DFT results

SiHCl3 on bare beta-Ga2O3(010) (0.73 intact molecules per nm²) was studied in ωB97M-V//r²SCAN+rVV10 (remark: not checked against measurements; the surface is metastable, as it has a lower form; at best metastable, as a reacted form is lower in r2SCAN+rVV10), where its electronic adsorption energy ΔE_ads, exothermic negative equals -2.03 eV.

An O atom (neighbours Ga at 1.85 Å (which has 4 O), Ga at 1.88 Å (3 O), Zn at 2.18 Å (5 O); 2.71 Å from the defect) at an O vacancy (charge 0; the missing O was bonded to 3 Ga; nearest metals Ga at 1.5 Å, Ga at 1.9 Å, Ga at 2.5 Å, Ga at 3.1 Å and Ga at 3.5 Å) in amorphous Ga-Zn oxide (Ga:Zn = 5:1) was studied in DFT-r2SCAN (remark: not checked against measurements; a learned potential made the glass; with the core hole its sign may differ), where its ΔE_B(O 1s, initial state) with respect to the pristine-film O average equals -0.09 eV and its defect-induced initial-state shift in the O 1s binding energy of the same atom equals -0.37 eV.

The point defect Ru_{i} in zinc-blende Ge0.5Si0.5 was studied in DFT-r2SCAN (remark: the spin is unsure; a lower state may be missing), where its N_unpaired (q = +1) equals 1, its N_unpaired (q = 0) equals 2, its local magnetic moment on the Ru atom in charge state +1, within its PAW sphere equals 0.83 Bohr magnetons and its local magnetic moment on the Ru atom in charge state 0, within its PAW sphere equals 1.23 Bohr magnetons.

The reaction Zr-O + H2O → Zr-OH + H-O of one molecule with one Zr-O bond in ZrO2 with an amorphous structure (for one 1.96 Å Zr–O bond selected for low product energy, attacked Zr coordinated by 6 O, leaving O by 2 Zr, Zr–O–Zr angle 146°) was studied in rev-vdW-DF2 on r²SCAN+rVV10 geometries (remark: the same calculation in r2SCAN+rVV10 missed its lab check on reaction energies; a learned potential made the glass; other bonds change too; the search is unsure in glasses with a metal; the attacked bond doesn't fully break), where its reaction energy relative to the gas-phase molecule and the pristine glass (negative = exothermic) equals -1.05 eV.

Within RPBE ΔSCF on r²SCAN+rVV10 geometries, a Cl atom (bonded to Ti, and to 3 Mo of the surface) of intact adsorbed TiCl4 on Mo(110), with half a layer of O in threefold hollows (2×1) (coverage 0.89 per nm²) (remark: not checked against measurements; partly dissociated, with a bond stretched by over 18%; at best metastable, as a reacted form is lower) is found to have a Cl 2p3/2 binding energy shift relative to Cl bonded to Ti in gas-phase TiCl4 (work function of the adsorbate-free surface added) of -1.94 eV.

Silicon-vacancy-assisted migration of silicon-site boron in C54 TiSi2 in Fddd, No. 70 (path: the lowest for long-range travel along one line) was studied in DFT-PBEsol (remark: a rival form or path lies close; not checked against measurements), where its ΔV_m (> 0 if the migration barrier rises under compression) equals -0.6 Å³, its biaxial strain sensitivity of the activation energy for migration, (001) plane, tension positive equals 12 meV/% and its strain derivative of the migration barrier for uniaxial stress along [100] (tensile strain positive) equals -10 meV/%.

Pd_5 cluster on the clean TiN(100) surface (not reacted with the substrate) was studied in RPBE (remark: the same calculation in r2SCAN+rVV10 missed its lab check), where its energy of the heaped or upright form less the flat-lying form equals -0.46 eV.

A surface O atom (bonded to Si, and to Sn of the adsorbate; 0.4 Å below the adsorbate-free surface's top heavy atom; one of 3 alike) beside the adsorbed product of the step O-H* + (O)2Sn(NMe2)2* → (O)3Sn(NMe2)* + HNMe2 (earlier: Sn(NMe2)4 binds at O-H and loses NMe2 as HNMe2, then the grafted group loses NMe2 as HNMe2 to another O-H) on a-SiO2 with OH coverage of 4.1 nm⁻² (at a coverage of 0.69/nm²) was studied in r²SCAN on r²SCAN+rVV10 geometries (remark: one small patch, and a learned potential made the glass; the surface is metastable, as it has a lower form; the product may have lower forms), where its Bader charge on O in the ground state equals -1.44 e, its Bader charge on core-ionised O, counting the hole's positive charge equals -0.83 e and its range of initial-state O 1s core-level shifts among like atoms (max − min) equals 0.23 eV.

Within r²SCAN-D4/SMD//B3LYP-D4 with 12 explicit outer waters, the reaction of [TaO(OH)3(H2O)2] with HCO3⁻ and H⁺ in water to give [Ta(HCO3)(OH)4(H2O)] and H2O (ligand, in any protonation state: carbonate) (remark: not checked against measurements, and ωB97M-V/SMD's mean absolute error on binding constants is 1.8 log units) is found to have a log K value for the reaction at 25 °C of 5.2.

The exchange of a host Si atom with a neighboring Si vacancy in MoSi2 in I4/mmm, No. 139 (jump distance 2.63 Å, fractional displacement (-0.5, -0.5, -0.17)) was studied in PBEsol + a wind-force scattering model (remark: the same calculation in r2SCAN missed its lab check; the scattering model may not suit this case; may be far off, as the crystal has few carriers; its sign is often wrong in transition metals), where its K (= Z*_w·ρ, j ∥ jump direction, negative along the electron flow) equals 40 μΩ cm.

Within r²SCAN+rVV10, the reaction Cu* + TMEDA(g) → Cu(TMEDA)* (TMEDA = tetramethylethylenediamine) at a top Cu atom (originally bonded to 4 Cl) on CuCl2(001) (1.67 nm² cell) (remark: not checked against measurements; a lower magnetic state may exist; a state may be metastable) is found to have a reaction energy of the ligand's uptake of -0.80 eV.

Within HSE06-D3(BJ)//r²SCAN+rVV10, the reaction Mg* + THF(g) → Mg(THF)* at a top Mg atom (originally bonded to 5 Cl) on (10-14) MgCl2 (surface unit cell of 1.56 nm²) (remark: not checked against measurements) is found to have a reaction energy of the ligand's uptake of -1.15 eV.

the appearance of I⁺ from gaseous MnI(CO)4 under electron impact (co-products: Mn(CO)4 + 2 e⁻) was studied in B2GP-PLYP-D3(BJ)//ωB97X-D3(BJ) (remark: not checked against measurements; includes a large, rough spin-orbit shift; a ground state's spin is unsure; spin-contaminated), where its thermochemical threshold at 0 K equals 13.29 eV.

Within r²SCAN+rVV10, the reaction N-H* + HfCp2Me2 → N-Hf(C5H5)2Me* + CH4 (HfCp2Me2 = bis(cyclopentadienyl)dimethylhafnium) at a full inhibitor layer of acetic acid (bound by AcOH + NH2* → C2H3O2* + NH3; 4.3 per nm²) on amorphous Si3N4 with surface densities of 4.3 NH2 and 4.3 NH per nm² (1.16 nm² surface unit cell) (remark: not checked against measurements; from a constrained structure, not a true saddle; its edge-sharing tetrahedra may be unusually reactive; one patch of a glass that a learned potential made; the slab has a lower form) is found to have an apparent barrier (transition state vs. separated reactants) of 1.01 eV, a ΔE‡ (from the adsorbed state) of 1.87 eV and a ΔE‡ shift of the TS level by the inhibitor (inhibited − uninhibited, best site on each) of 0.95 eV.

an O vacancy with 2 N in place of 2 O beside it near the interface of amorphous Al2O3 on amorphous InGaZn4O7 (z = 0.1 Å into amorphous Al2O3, with z = 0 at interface 1) was studied in DFT-HSE06 (remark: one site in one model; the defect moves or rebonds away from this site), where its net spin magnetic moment in charge state +3 equals 1 Bohr magnetons and its highest Hirshfeld atomic spin density, on N, q = +3 equals 0.52 Bohr magnetons.

Within ωB97M-V/SMD//B3LYP-D4, the aqueous oxidation of the Si-Si bond of SiH3-SiH3 (a cluster model of silicon) by peracetic acid with HF (3 further explicit waters, etchant at 1 mol/L, its parts already together, one-step oxidation) (remark: this method missed its lab check; the change with temperature is unreliable) is found to have a free energy of activation ΔG_act (80 °C, max. rise from reactants or any prior minimum) of 130.0 kJ mol⁻¹ and a log10 of the pseudo-first-order Eyring rate constant per bond in s⁻¹ at 80 °C and 1 mol/L preassociated etchant of -6.4.